First-principles data

According to PBE0@PBE, monoclinic AlGaO₃(001) surface (space group C2/m) (11.0 Å slab) has an E_vac − E_VBM of 8.6 eV.

At the GGA-PBE level, the (11-20) surface of Ge2TeSe (space group R3m) (8.1 Å film) shows an E_vac − E_VBM of 4.8 eV.

At the PBE+D3(BJ) level, BiCdO₂Br(010) surface (space group P2₁/m) (6.3 Å slab) shows an E_vac − E_VBM of 5.9 eV.

According to GGA-PBE, the (11-20) surface of BiAs (space group R3m) (12.6 Å film) has an E_vac − E_VBM of 4.5 eV.